1. a free-standing (101) film of 6 cation layers cut from tetragonal (P42/nmc) Hf0.5Zr0.5O2, indexed on a 3.6 × 3.6 × 5.2 Å cell, Hf and Zr in alternate planes, bare, doped with 2 Dy for Hf and 1 O vacancy per 45 Å² cell, dopants in the second cation layer: r²SCAN+rVV10 (remark: this method missed its lab check; the doped film is only metastable with the dopants in the middle; includes a rearrangement of a face with the dopants in the middle) segregation energy from the film's middle (negative if favorable) -0.509 eV per Dy